{"compound": "Al replacing Cu at the (101)[010] STGB in θ-CuAl2", "system": "antisite coverage of 1 atom per 0.92 nm²", "method": "GGA-PBEsol", "remark": "not checked against measurements; a lower structure of the clean boundary exists", "segregation energy at the most stable site, relative to a substitutional site in bulk CuAl2 (negative = favorable segregation) [eV]": -0.02}